Computed values

CsVO₃ (space group No. 57), (010) face, film 12.1 angstroms in thickness
functional: r²SCAN
surface energy: 0.19 J/m²